crystal, system, theory, remark, ¹¹⁹Sn isotropic hyperfine parameter [MHz], axial component b of the tin-119 hyperfine tensor (A∥ = A_iso + 2b) [MHz]
tetragonal rutile SnO2, "F–Al complex (FO–AlSn), charge +1, spin 1/2, about Cs symmetry, nucleus: Sn with 6 O at 2.05 to 2.11 Å, 4.62 Å from the atom with the most spin, mean of 2 alike", HSE06, the isotropic part lacks core polarization, 29.5, -1.79